Calculated properties

C dangling bond (backed by three Si, a C adatom over a second-layer C) with added H near the interface of SiO2 on the polar faces of 4H-SiC (model 2), 0.4 Å into the a-SiO2 from interface 1, (0001) Si face of 4H-SiC in contact with SiO2 by r2SCAN (remark: one site in one model; a lower structure may be missing; the same calculation in HSE06 missed its lab check) → binding energy (positive if bound) relative to interstitial H 7.2 Å into the 4H-SiC (Fermi level at mid-gap of 4H-SiC) 3.80 eV, binding energy (positive if bound) relative to interstitial H 7.2 Å into the 4H-SiC (Fermi level at the CBM of 4H-SiC) 3.56 eV